Computed values

SCAN predicts that W$_2$IrCu (space group I4/mmm) has a mean density of states in a window of roughly ±0.2 eV centred on E$_F$ of 1.002 states/eV per atom and a ⟨v$_F$⟩ of 3.273 10⁵ m/s.
LDA (VWN) gives InGaAsSb (space group P4mm) a mean density of states in a window of roughly ±0.2 eV centred on E$_F$ of 0.373 states/eV per atom and a ⟨v$_F$⟩ of 8.003 10⁵ m/s.